Calculated properties

SbSiTe3 (R-3, rhombohedral), bromine atom occupying a tellurium lattice site / DD-RSH-CAM (remark: further charges may be stable) / E(+1/-1) - E_VBM 0.74 eV / E_CBM - E(+1/-1) 0.15 eV
Ag2CdSnSeS3 (Cm, monoclinic) / r²SCAN+rVV10 / RMS atomic displacement (Sn, a axis, 298 K) 0.121 Å / RMS atomic displacement (Sn, b axis, 298 K) 0.118 Å / u_rms,∥c(Sn, 298 K) 0.122 Å / RMS atomic displacement (Se, a axis, 298 K) 0.131 Å / RMS atomic displacement (Se, b axis, 298 K) 0.213 Å / u_rms,∥c(Se, 298 K) 0.146 Å
magnesium hexafluoroantimonate (MgSb2F12) (C2, monoclinic) / r²SCAN+rVV10 / RMS atomic displacement (Mg, a axis, 298 K) 0.097 Å / RMS atomic displacement (Mg, b axis, 298 K) 0.098 Å / u_rms,∥c(Mg, 298 K) 0.097 Å / RMS atomic displacement (Sb, a axis, 298 K) 0.090 Å / RMS atomic displacement (Sb, b axis, 298 K) 0.093 Å / u_rms,∥c(Sb, 298 K) 0.089 Å
YMnC2 (P63/mmc, hexagonal) / r²SCAN + spin-orbit coupling / μ_orb of Mn (spins ∥ c) 0.000 μ_B / μ_orb of C (spins ∥ c) -0.002 μ_B / orbital moment μ_L of Mn for spins parallel to the a axis 0.006 μ_B / orbital moment μ_L of C for spins parallel to the a axis -0.001 μ_B
La3ONS2 (C2/m, monoclinic), sulfur antisite on the nitrogen site, in the growth that favours it most / r²SCAN with HSE06 band edges (remark: further charges may be stable) / energy of defect formation with the Fermi level at the gap centre 0.16 eV
Y2FePtC (P4/mmm, tetragonal) / r²SCAN + spin-orbit coupling / μ_orb of Fe (spins ∥ c) 0.029 μ_B / orbital moment μ_L of Fe for spins parallel to the a axis 0.016 μ_B / orbital moment μ_L of Pt for spins parallel to the a axis 0.027 μ_B
Sr3MgPdO6 (R-3c), holes / HSE06 + spin-orbit coupling / peak relaxation-time-normalized power factor at 300 K 12 ×10¹⁰ W/(m K² s) / peak relaxation-time-normalized power factor at 600 K 12 ×10¹⁰ W/(m K² s) / peak relaxation-time-normalized power factor at 900 K 12 ×10¹⁰ W/(m K² s)
Y5Pd4Pt (P4/mmm, tetragonal) / DFT (r2SCAN) / Pt-site V_zz -1.63 ×10²¹ V/m² / η_Q(Pt) 0.00
MgHfPt (P4/nmm) / DFT (r2SCAN) / Hf-site V_zz 5.15 ×10²¹ V/m²
K2PtTe2 (Immm, orthorhombic) / HSE06 + spin-orbit coupling / undoped electrical conductivity over relaxation time at 600 K 2.4e-05 ×10¹⁸ per Ω m s / undoped electrical conductivity over relaxation time at 900 K 0.0037 ×10¹⁸ per Ω m s
orthorhombic disilver sulfate / DFT (r2SCAN) / root-mean-square displacement of Ag along one axis at 0 K 0.051 Å / root-mean-square displacement of S along one axis at 0 K 0.047 Å / root-mean-square displacement of O along one axis at 0 K 0.074 Å
Hf4Rh5Ir (C2/m, monoclinic) / DFT (r2SCAN) / Ir-site V_zz -21.9 ×10²¹ V/m² / η_Q(Ir) 0.97 / absolute value of the nuclear quadrupole coupling constant of iridium 433 MHz / highest zero-field quadrupole resonance frequency of the Ir nuclei 248 MHz
Ba2InGaO5 (Imma, orthorhombic), hydrogen at an interstitial site / r²SCAN with HSE06 band edges / E_CBM - E(+1/-1) 0.53 eV
Sb5Se5S2 (C2/m, monoclinic) / r²SCAN+rVV10 / lowest plasmon energy 16.97 eV / spectral width of the hyperbolic regime 0.41 eV
Li2CeBiS4 (P2/m) / hybrid DFT (HSE06) / calculated lowest direct bandgap 2.84 eV
K2CrH5 (P4/mmm, tetragonal) / r²SCAN + spin-orbit coupling / μ_orb of Cr (spins ∥ c) -0.011 μ_B / orbital moment μ_L of Cr for spins parallel to the a axis -0.017 μ_B
AlVO4 (P-1), Si on V's site, site 2i at 0.2 0.1 0.84, in the growth that favours it most / r²SCAN with HSE06 band edges (remark: further charges may be stable) / energy of defect formation with the Fermi level at the gap centre 1.14 eV
Na2Mn2Br7 (C2/m) / r²SCAN+U+rVV10 shifted to the HSE06 gap / n at 589 nm 1.43
WFeRhIr (I-4m2, tetragonal), 193Ir Mössbauer spectroscopy / DFT (r2SCAN) / quadrupole splitting ΔE_Q of Ir 0.16 mm/s / Ir-site V_zz 1.01 ×10²¹ V/m² / η_Q(Ir) 0.00
YMnFeP2 (I-4m2) / r²SCAN + spin-orbit coupling / magnetocrystalline anisotropy coefficient 0.043 MJ/m³ / E_MCA 0.0099 meV per magnetic atom
Zn5Te4Se (P3m1) / r²SCAN+rVV10 / root-mean-square displacement of Zn along one axis at 298 K 0.123 Å / root-mean-square displacement of Te along one axis at 298 K 0.108 Å / root-mean-square displacement of Se along one axis at 298 K 0.103 Å
MoSiP3O11 (R-3c) / r²SCAN + spin-orbit coupling / μ_orb of Mo (spins ∥ c) -0.066 μ_B / orbital moment μ_L of Mo for spins parallel to the a axis -0.070 μ_B
CaAl4O7 (C2/c), Gd on Ca's site / r²SCAN with HSE06 band edges (remark: 4f levels left out) / E(+1/0) - E_VBM 5.74 eV / E_CBM - E(+1/0) 0.09 eV
Tl3Bi2CrSe6 (C2/m, monoclinic) / r²SCAN + spin-orbit coupling / m_orb(Bi) for M ∥ [1 0 −0.23] -0.006 μ_B / m_orb(Cr) for M ∥ [1 0 −0.23] -0.020 μ_B
α-quartz SiO2 (P3221), Sn on Si's site / r²SCAN with HSE06 band edges / E(+1/0) - E_VBM 0.89 eV / E_CBM - E(+1/0) 6.88 eV
P-4m2 AlGaAs2(001) [zincblende (100)] on F-43m GaAs(100), fit 2 / r²SCAN+rVV10 / interfacial work of separation 2.57 J m-2
La2FeC4 (Ibam) / DFT (r2SCAN) (remark: With all its spins parallel, the crystal lies 82 meV per spin above this order in r2SCAN, which is far less than in the model. So its spins don't follow the model, and none of these values can be relied on) / θ_CW -1150 K
a-O-Sn (33.3 at.% Sn, balance O), manganese atom occupying a tin site, mean over sites / hybrid DFT (HSE06) (remark: this method failed its lab check; a learned potential made the glass; often metastable) / E(-1/-2) - E_VBM 3.26 eV / E_CBM - E(-1/-2) -0.97 eV
Cu2CdSnSe2S2 (C2) / GW (G₀W₀@HSE06) / calculated lowest direct bandgap 1.09 eV / calculated band gap with SOC 1.09 eV / calculated smallest direct gap including spin–orbit coupling (SOC) 1.09 eV
Co5Ir4 (I4/mmm, tetragonal) / DFT (r2SCAN) / Ir-site V_zz -1.66 ×10²¹ V/m² / η_Q(Ir) 0.50 / absolute value of the nuclear quadrupole coupling constant of iridium 32.8 MHz / highest zero-field quadrupole resonance frequency of the Ir nuclei 17.0 MHz
Cr2NiPd9 (P4/mmm, tetragonal) / r²SCAN + spin-orbit coupling / μ_orb of Cr (spins ∥ c) 0.021 μ_B / orbital moment μ_L of Cr for spins parallel to the a axis 0.022 μ_B
Ti3Ir2Ga (P4/mmm, tetragonal) / DFT (r2SCAN) / Ir-site V_zz 7.20 ×10²¹ V/m² / η_Q(Ir) 0.00 / absolute value of the nuclear quadrupole coupling constant of iridium 142 MHz / highest zero-field quadrupole resonance frequency of the Ir nuclei 71.0 MHz